{"formula": "CH2C(CH2)NCHCHN* → CH2C(CH2)N* + CHCHN* on Al-terminated NiAl(100)", "xc": "r2SCAN+rVV10//rev-vdW-DF2", "remark": "not checked against measurements", "energy of reaction with all species adsorbed separately [eV]": -1.66}